Computed values

C11H10CdN2O5 [#2] by r2SCAN+rVV10 → energy above the convex hull 155 meV/atom, cohesive energy 5.04 eV per atom, ρ_calc 2.14 g/cm³
Nb4W5 [#139] by DFT-r2SCAN → plasma frequency ωp 6.79 eV, √⟨v_F²⟩ 7.39 ×10⁵ m/s, ρ·λ 8.40 ×10⁻¹⁶ Ω m², min. plasma freq. 6.42 eV, largest intraband plasma frequency 7.46 eV, product of bulk resistivity and mean free path (ρ0λ) along the optimal axis 6.98 ×10⁻¹⁶ Ω m²
Hf3Mo2Zn [#65] by DFT-r2SCAN → reflectance trough wavelength 500 nm, reflectance at the dip 42 %
Li2BeSiS4 [#82] by DFT-r2SCAN → elastic tensor component C11 87.2 GPa, elastic tensor component C12 27.9 GPa, elastic tensor component C13 46.5 GPa, elastic tensor component C33 71.2 GPa, elastic tensor component C44 44.4 GPa, elastic tensor component C66 28.7 GPa
SrPb2CdCl8 [#10] by r2SCAN with spin–orbit coupling → spin splitting of the valence band 0.00 meV, valence-band spin-splitting coefficient α 0.00 eV Å, energy separation of the spin-split conduction bands 0.00 meV, linear spin-splitting coefficient of the conduction band 0.00 eV Å
CaAuZn2Al [#44] by DFT-r2SCAN → perceptual lightness L* 88, CIELAB red-green coordinate a* -5, yellowness (b*) 13, C*ab 14
Ca6PtO8 [#225] by DFT-r2SCAN → average Ca Bader charge 1.55 e, average Pt Bader charge 1.41 e, average O Bader charge -1.34 e
MgTiPt4Zn2 [#123] by DFT-r2SCAN → EFG Vzz (Mg) 0.37 ×10²¹ V/m², η of the EFG at Mg 0.00, abs(CQ) for Mg 1.80 MHz, highest ν_NQR(Mg) 0.541 MHz, EFG Vzz (Ti) 0.44 ×10²¹ V/m², η of the EFG at Ti 0.00
CuPdScO4 [#74] by r2SCAN shifted to the HSE06 gap → refractive index along the a axis at 589 nm 2.95, n (E ∥ b, λ = 589 nm) 2.49, n (E ∥ c, λ = 589 nm) 4.36
Na2DySbTe4 [#10] by r2SCAN+rVV10 shifted to the HSE06 gap (remark: 4f levels left out) → calculated onset energy in excess of the band gap Eg 0.48 eV, optical absorption edge at 10 μm⁻¹ (direct transitions only) 2.17 eV, absorption coefficient at 589 nm from direct transitions 5.5 per μm, η_max of an ideal 0.5 μm thick solar cell (direct transitions only) 18.8 %
MgNiSn3 [#12] by DFT-r2SCAN → reflectance trough wavelength 440 nm, reflectance at the dip 60 %
Ta3V8Pt [#160] by DFT-r2SCAN → Ta 5d partial density of states at the Fermi level per eV per Ta atom 0.76, V 3d partial density of states at the Fermi level per eV per V atom 0.85, Pt 5d partial density of states at the Fermi level per eV per Pt atom 0.61